Simulation summary

When CoNi₂Al₃ (space group P4/mmm) (in the CoNi₂Ga₃ lattice) is calculated with DFT (r2SCAN) (remark: doubtful: two programs disagree under PBEsol), the bulk modulus K is 169 GPa.
We ran evGW0@r²SCAN on AgNCO (space group Cmcm) (remark: doubtful: the step to a band edge, which was taken from another method's bands, may not hold here) and found that its calculated smallest direct gap is 3.972 eV.
We ran DFT (r2SCAN) on In2O3 (space group Pbcn) (+2.4% shear strain between [001] and [010]) and found that its average distance from each atom to its closest neighbor is 2.142 Å, its shortest O nearest-neighbour distance is 2.129 Å and its maximum distance from O to its first-shell neighbors is 2.309 Å.
We ran DFT (r2SCAN) on Bi₂WO₆ (space group C2/m) (-3% (100) biaxial strain) (remark: doubtful) and found that its energy difference ΔE with respect to the unstrained lattice is 22.59 meV per atom.
We ran mTASK on RbVBr₆ (space group F-43m) (+4.5% uniaxial strain parallel to [001]) and found that its calculated smallest direct gap is 0.934 eV.
When Ag₇Zn₃ (space group C2/m) is calculated with hybrid DFT (HSE06), the calculated energy band gap is 0.00 eV.
We ran SevenNet-l3i5+D3(BJ) (machine-learned potential) on Pb2ScBiO6 (space group R-3) and found that its average volume per atom is 14.3 Å^3/atom.
When CsLaZnF₆ (space group P312) is calculated with PBEsol+U, the electron effective mass m* is 0.62 m_e.